DFT results

DD-RSH-CAM gives interstitial Ta in gamma-InSe (R3m) (remark: a lower state may be missing; a further charge may be stable; this method missed its lab check) a lowest charge state that is stable of -1 e.
r2SCAN predicts that a Zn atom (bonded to 5 O; 3.97 Å from the defect) at an O vacancy (charge +2; the missing O was bonded to 1 Ga and 2 Zn; nearest metals Zn at 2.4 Å, Zn at 2.5 Å, Ga at 2.7 Å, In at 2.9 Å and Ga at 3.4 Å) in amorphous mixed oxide of indium, gallium and zinc in the atomic proportions 5:1:3 (remark: such values missed their lab check; a learned potential made the glass) has a ⁶⁷Zn quadrupole coupling constant (C_Q) of 20.3 MHz and an asymmetry parameter of the nuclear quadrupole interaction of 0.69.
rev-vdW-DF2 predicts that Ti(NH2)Cp adsorbed on N/Ti-terminated TiN(100) has a sum of net atomic Bader charges over the adsorbate of 0.06 e, a work function change upon adsorption at one adsorbate per 1.07 nm² of -0.02 eV and a largest harmonic frequency of the adsorbed species of 3436 1/cm.
r2SCAN+rVV10 predicts that In-doped wurtzite Al$_{0.75}$Sc$_{0.25}$N with In on 12.5% of cation sites (stress-free, one quasi-random Al30Sc12In6N48 cell) has a mean Bader charge on Al atoms of 2.49 e, a mean Bader charge on In atoms of 1.54 e, a mean Bader charge on Sc atoms of 1.89 e and a mean Bader charge on N atoms of -2.22 e.
rev-vdW-DF2//r2SCAN+rVV10 gives the removal of one surface atom as ZrCl4(g) on pristine monoclinic ZrO$_{2}$($\bar{1}$11) slab after adding 3.0 HCl per nm² as adsorbate (1.33 nm² cell) (remark: not checked against measurements; an upper bound) a ΔE$_{removal}$ at the most favorable site found, with any ligands drawn from the surface of 5.24 eV.
transition-state theory on rev-vdW-DF2//r2SCAN+rVV10 gives tetrakis(dimethylamido)titanium adsorbed on a full inhibitor layer of aniline (bound by aniline → C6H6N* + ½ H2; 1.9 per nm²) on bare Ru(0001) (1.57 nm² cell, gas at 10 Pa) (remark: not checked against measurements; with estimated vibrations) a log10 of the equilibrium fractional coverage of the molecular (non-dissociated) precursor state at 250 °C, ignoring its reactions of -7.9.
HSE06 (partly with r2SCAN force constants) + T-matrix and Boltzmann transport predicts that a Cr-for-Al substitution (CrAl) in corundum (Al$_{2}$O$_{3}$) (neutral, 3 unpaired electrons, 1e20 defects/cm³, 300 K, relaxation-time approximation) (remark: the same calculation in r2SCAN missed its lab check; leaves out scattering by the defect's spin or reorientation) has a phonon frequency at 50% thermal conductivity accumulation of 4.7 THz and a phonon mean-free-path threshold below which 50% of heat conduction occurs of 50 nm.
PBEsol on r2SCAN geometries gives Cu diffusion via vacancies in Ti$_{2}$N (P4$_{2}$/mnm) (on Ti's site, paired with a vacancy of Ti) (remark: the same calculation in r2SCAN missed its lab check) an activation energy of diffusion at a fixed vacancy concentration of 1.90 eV.
HSE06 gives a Co-for-Hf substitution (CoHf) in ordered Hf$_{0.5}$Zr$_{0.5}$O$_{2}$ (Pc) (net spin 4 μB at charge -1 and 3 μB at charge -2) (remark: the host also self-traps holes; such values missed their lab check) an emission bandwidth at 0 K for hole capture by a center of charge -2 of 0.48 eV.
LAK on r2SCAN geometries predicts that a Zn atom (bonded to 4 O; 3.88 Å from the defect) at interstitial H (charge -1; as H on metal; nearest metals Zn at 1.7 Å, In at 1.8 Å, Zn at 2.5 Å, In at 2.8 Å and Zn at 3.3 Å) in indium zinc oxide (amorphous, 1 In per 1 Zn) (remark: such values missed their lab check; a learned potential made the glass; usually not the lowest form at this charge) has a ⁶⁷Zn quadrupole coupling constant (C_Q) of -25.1 MHz.
HSE06 on r2SCAN+rVV10 geometries gives tetragonal (P42/nmc) ZrO$_{2}$ co-doped with 3.12 at.% Gd and 3.12 at.% Nb (cation basis) (stress-free, one quasi-random Zr30GdNbO64 cell) (remark: the same calculation in r2SCAN+rVV10 missed its lab check) an energy referenced to the polar Pca21 structure of 23.7 meV per formula unit.
r2SCAN-D4//ωB97X-D3(BJ) gives the gas-phase diatomic LuH dissociating to Lu + H (remark: not checked against measurements; includes a large, rough spin-orbit shift; an atom's spin-orbit lowering may be too small) a dissociation energy at 0 K of 2.91 eV.
ωB97M-V//ωB97X-D3(BJ) predicts that OH⁻ formation via the gas-phase ion-pair process Fe(OH) + e → OH⁻ + Fe⁺ + e (remark: not checked against measurements; a ground state's spin is unsure) has a thermochemical onset at 0 K of 9.59 eV.
PBE0-D3(BJ) on r2SCAN+rVV10 geometries predicts that the reaction Si-O + H2O → Si-OH + H-O of one molecule with one Si-O bond in vitreous La$_{2}$Si$_{2}$O$_{7}$ (at one 1.6 Å bond picked as typical, with the attacked Si bonded to 4 O, and the leaving O to 1 Si and 2 La at angles of 124° and 134° to the bond) (remark: a learned potential made the glass) has a calculated band gap at Γ of the host cell before the molecule is added of 6.96 eV, a calculated zone-center band gap of the supercell with the intact molecule next to the reaction site of 6.92 eV and a calculated E$_{g}$(Γ) of the product cell of 6.94 eV.
HSE06-D3(BJ)//r2SCAN+rVV10 predicts that the reaction O-H* + Zr(NMe2)4 → O-Zr(NMe2)3* + HNMe2 (Zr(NMe2)4 = tetrakis(dimethylamido)zirconium) at a full inhibitor layer of acetic acid (bound by AcOH + OH* → C2H3O2* + H2O; 3.4 per nm²) on amorphous SiO$_{2}$ with 4.1×10¹⁴ OH/cm² (1.45 nm² cell) (remark: not checked against measurements; one patch of a glass that a learned potential made; the slab has a lower form) has a ΔE$_{rxn}$ (separated reactants → adsorbed products) of -1.11 eV and an overall energy change of reaction from isolated reactants to isolated products of -1.03 eV.
r2SCAN + transition-state theory with r2SCAN vibrations predicts that the Si adatom on Si-terminated MnP-type RhSi(001) (ideal cut, lowest-energy termination) (remark: this method missed its lab check on pure metals' adatoms; its lowest form is Si vacancy plus 2 × Si adatom; a lower form of the defect may exist; this ideal face wouldn't be stable in equilibrium) has a log10 of the [010]-direction defect diffusion coefficient in cm²/s at 300 °C of -10.2.
HSE06 gives Si at an interstitial site ($\mathrm{Si_{i}}$) in rhombohedral YOF (remark: a lower state may be missing; the guest may have taken a host atom's site; the host's gap may be too narrow; this method missed its lab check) a charge-state transition level (+4/+2) referenced to the VBM of 3.64 eV and a charge-state transition level (+4/+2) under the CBM of 2.98 eV.
r2SCAN predicts that a free-standing (100) slab, 1.04 nm thick, of RuAl (Pm$\bar{3}$m) (7 atomic layers, both faces Al-terminated, with 5.6 O atoms/nm² adsorbed in an ordered layer on the top face, 300 K, current along [010]) (remark: not checked against measurements) has a ballistic conductance per unit width G/W of 8.54 G₀/nm, a specific ballistic conductance G$_{b}$/A of 0.634 ×10¹⁵ S/m², an area-normalized ballistic conductance relative to bulk of 0.500, a relative conductivity σ/σ$_{bulk}$ (constant-τ approximation, same τ for both) of 0.455 and a ballistic conductance relative to the clean film along the same crystal direction of 0.839.
scalar-relativistic PBE0 gives the Ar–La pair (neutral atoms, isolated) (lowest electronic state found, relative to the separate atoms) (remark: not checked against measurements) an interatomic potential at 2 Å of 5.393 eV, an interatomic potential at 2.2 Å of 2.687 eV, an interatomic potential at 2.4 Å of 1.255 eV, an interatomic potential at 2.6 Å of 0.580 eV, an interatomic potential at 2.8 Å of 0.280 eV and an interatomic potential at 3 Å of 0.151 eV.
ωB97M-V//ωB97X-D3(BJ) predicts that gaseous Hf(O)H⁺ (triplet, rearranged, cation of: hydridooxohafnium) has a singlet–triplet splitting ΔE$_{ST}$ (singlet minus triplet, no ZPE) of 0.15 eV.
RPBE//r2SCAN+rVV10 gives the reaction Zn(CF3COO)* + CF3COOH(g) → Zn(CF3COO)2* + H* (on O) at a top Zn atom (originally bonded to 3 O) on unmodified (10$\bar{1}$0) surface of B4-type (wurtzite) ZnO (1.34 nm² cell) (remark: not checked against measurements; a state may be metastable) a reaction energy of ligand uptake of -0.75 eV.
r2SCAN+rVV10 predicts that wurtzite GaN with Mg on 8.33% of the cation sites and Si on 8.33% of the cation sites ((0001) film at 0% biaxial strain, one quasi-random Ga40Mg4Si4N48 cell) (remark: not checked against measurements) has a piezoelectric coupling coefficient k$_{t}$^2 of 1.8 %.
r2SCAN ΔSCF on r2SCAN+rVV10 geometries gives a Cl atom (in ClH2Si; bonded to Si, and to Zn of the surface) of reacted SiH2Cl2 (split into ClH2Si (on O and Zn) and Cl (on Ga)) on bare amorphous InGaZnO4 (coverage 0.86 per nm²) (remark: not checked against measurements; one small patch, and a learned potential made the glass; other products may be lower) a Cl 2p3/2 binding energy shift relative to Cl bonded to Si in gas-phase SiH$_{2}$Cl$_{2}$ of -0.30 eV, an initial-state Cl 2p3/2 chemical shift referenced to Si-bonded Cl in the free SiH$_{2}$Cl$_{2}$ molecule of 1.19 eV and a final-state component ΔE$_{final}$ of the Cl 2p3/2 shift from Cl bonded to Si in SiH$_{2}$Cl$_{2}$ gas of -1.49 eV.
r2SCAN gives wurtzite AlN with Sc on 50% of the cation sites ((0001) film at +1% biaxial strain, one quasi-random Al24Sc24N48 cell) (remark: not checked against measurements) a static relative permittivity ε$_{r}$ normal to c at constant strain of 10.43 and a static k value along c at fixed strain of 19.92.